| compound | functional | remark | result |
|---|---|---|---|
| amorphous Si61La30B9 oxide | r2SCAN+rVV10 | a learned potential made the glass | mean Born charge (B) 2.29 e; mean Born charge (La) 3.93 e; mean Born charge (O) -1.87 e; mean Born charge (Si) 3.28 e |
| a-Si-Zr-B-O-N (cation ratio Si:Zr:B = 77:18:5, N/(N+O) = 0.26) | r2SCAN+rVV10 | a learned potential made the glass | mean Born charge (B) 2.01 e; mean Born charge (N) -2.23 e; mean Born charge (O) -1.89 e; mean Born charge (Si) 3.34 e; mean Born charge (Zr) 4.41 e |
| amorphous La40Hf33Al27 oxide | r2SCAN+rVV10 | a learned potential made the glass | mean Born charge (Al) 2.80 e; mean Born charge (Hf) 4.69 e; mean Born charge (La) 4.12 e; mean Born charge (O) -2.37 e |
| amorphous Ge15P12Se73 | r2SCAN+rVV10 | a learned potential made the glass | mean Born charge (Ge) 2.35 e; mean Born charge (P) 1.39 e; mean Born charge (Se) -0.72 e |